DFT results

Al-terminated Al3Ti(110) slab with O substituted at one Al site 5.4 Å below the surface, O moves off-site on relaxation
functional: rev-vdW-DF2
remark: this method missed its lab check on pure metals
substitution energy (O taken from gaseous H2O minus H2, Al returned to solid Al): 1.36 eV

the gas-phase reaction TaI4 → TaI3 + I
functional: a collision-limit estimate on PBE0-D3(BJ)
remark: not checked against measurements
log10 of an upper bound on the high-pressure rate constant in s⁻¹ (200 °C): -15.7
log10 of an upper bound on the high-pressure rate constant in s⁻¹ (300 °C): -9.9
log10 of an upper bound on the high-pressure rate constant in s⁻¹ (400 °C): -5.8